According to r²SCAN+rVV10, RbAu<sub>3</sub>SnSi<sub>2</sub>Te<sub>6</sub> [P3] has a magnetic moment per atom of 0.0 μ_B/atom.
According to a fit to the RPA's screening (on r²SCAN's bands), LiCdBSe<sub>3</sub> [Cc] has a screening parameter μ of 1.21 Å⁻¹.
At the r²SCAN+rVV10 level, Ca<sub>2</sub>YTe<sub>3</sub> [P4/nmm] shows a compression modulus of 49 GPa.
According to HSE06 with spin-orbit coupling where it matters, BaPbSe2 [I41/amd] (carriers: both) has an electron effective mass m* of 0.32 m0.